Calculations on a Zn atom (bonded to 3 O and 1 H; to 4 O without the defect; 1.86 Å from the defect) at an O vacancy holding two H (charge +2; as one H on metal and a hydroxyl; the missing O was bonded to 1 Ga and 3 Zn; nearest metals Ga at 1.8 Å, Zn at 1.9 Å, Zn at 2.5 Å, Ga at 3.2 Å and Zn at 3.2 Å) in a-GaZnO (Ga:Zn = 1:5) with r²SCAN (remark: not checked against measurements; a learned potential made the glass; without the cell's charged background, about 0.2 eV higher per unit of positive charge; with the core hole its sign may differ) yield an initial-state Zn 1s binding-energy shift (relative to its element's mean in the defect-free film) of 1.02 eV and an initial-state Zn 1s binding-energy shift (relative to the same atom without the defect) of 0.61 eV.
Calculations on a Zn atom (neighbours O at 1.95, 1.97 and 1.98 Å; H at 1.65 Å; nearest metal In at 2.87 Å; 1.64 Å from the defect) at interstitial H (charge -1; as H on metal; nearest metals Zn at 1.6 Å, In at 2.2 Å, Zn at 2.4 Å, Zn at 3.1 Å and In at 3.3 Å) in a-InZnO (In:Zn = 1:2) with r²SCAN (remark: not checked against measurements; a learned potential made the glass; usually not the lowest form at this charge; without the cell's charged background, about 0.2 eV higher per unit of positive charge; with the core hole its sign may differ) yield an initial-state Zn 1s binding-energy shift (relative to its element's mean in the defect-free film) of 0.01 eV and an initial-state Zn 1s binding-energy shift (relative to the same atom without the defect) of -0.17 eV.
Calculations on a Zn atom (bonded to 4 O; 2.49 Å from the defect) (the higher in shift of 2 such) at interstitial H (charge +1; as a hydroxyl; nearest metals Zn at 2.4 Å, Zn at 2.5 Å, Zn at 2.5 Å, Ga at 3.0 Å and Zn at 3.0 Å) in a-GaZnO (Ga:Zn = 1:1) with r²SCAN (remark: not checked against measurements; a learned potential made the glass; without the cell's charged background, about 0.2 eV higher per unit of positive charge; with the core hole its sign may differ) yield an initial-state Zn 1s binding-energy shift (relative to its element's mean in the defect-free film) of -0.09 eV and an initial-state Zn 1s binding-energy shift (relative to the same atom without the defect) of 0.47 eV.
With r²SCAN, we obtain for a Zn atom (bonded to 4 O; 3.61 Å from the defect) at interstitial H (charge -1; as a hydroxyl; nearest metals Zn at 2.5 Å, Ga at 2.5 Å, Zn at 2.5 Å, Ga at 2.7 Å and Zn at 3.0 Å) in amorphous multicomponent oxide with In, Ga and Zn cations in a mole ratio of 1:3:6 (remark: not checked against measurements; a learned potential made the glass; metals trap two of the electrons, and in HSE06 such forms are almost never as stable as charge +1; includes a lasting rearrangement of the glass; without the cell's charged background, about 0.2 eV higher per unit of positive charge; with the core hole its sign may differ) an initial-state Zn 1s binding-energy shift (relative to its element's mean in the defect-free film) of -0.27 eV and an initial-state Zn 1s binding-energy shift (relative to the same atom without the defect) of 0.19 eV.